| Crystal | Symmetry | Case | Functional | Remark | Surface energy [J/m²] |
|---|---|---|---|---|---|
| Ta₅Rh₄Pd(101) surface | P4/mmm | 11.2 Å film | r²SCAN | - | 2.73 |
| Al2PSb | R3m | (11-20) surface, 8.2 Å film | r²SCAN | - | 0.64 |
| In3GaTe4 | R-3m | (11-20) surface, 4.3 Å film | r²SCAN | - | 0.15 |
| Li₂ZnSiS₄(100) surface | I4̄ | 11.1 Å film | HSE06 | - | 0.56 |
| Ga₂Ti₂O₇(010) surface | P2₁/c | 9.8 Å film | MACE-MPA-0 (machine-learned potential) | - | 0.74 |
| Ti4TaRu | C2/m | (010) surface, 11.1 Å film | r²SCAN | - | 2.21 |
| titanium monosilicide(100) surface | Cmmm | 16.2 Å film | r2SCAN+rVV10 | doubtful: it includes the strain energy of another functional's geometry | 1.81 |
| Cu₂P(111) surface | Fm3̄m | 12.5 Å film | BLYP | doubtful: it includes the strain energy of another functional's geometry | 0.39 |